Calculations on the CuSnSbSe₃(010) surface [No. 11] (film 10.0 angstroms in thickness) with HSE06 yield a calculated band gap of 0.93 eV.
With LAK, we obtain for a neutral Al vacancy (13-fold site) in Ti₆Ru₇Al₁₆ [No. 225] (periodic cell with 29 atoms) a density of electronic states g(E) within roughly 0.4 eV on either side of the Fermi level of 0.535 states/eV per atom.
With AM05, we obtain for Au substituting for Ge in stannite Cu2ZnGeS4 [I-42m] (1 in 4) a calculated widest band gap in the vicinity of the Fermi level of 0.221 eV and a calculated occupied-unoccupied gap of 0.000 eV. In experiments on undoped Cu2ZnGeS4 (stannite, I-42m), the band gap is 2.25 eV (300 K, direct).
With r2SCAN, we obtain for Sr2Ni4Mg3Zn3 [Cmmm] a density of electronic states g(E) within roughly 0.4 eV on either side of the Fermi level of 0.491 states/eV per atom, a Hill-averaged shear modulus G_H of 35.11 GPa, a Young's modulus (Voigt–Reuss–Hill average) of 89.79 GPa, a ν_H of 0.279, a polycrystalline longitudinal sound velocity of 4.702 km s⁻¹ and a polycrystalline shear wave velocity of 2.604 km s⁻¹.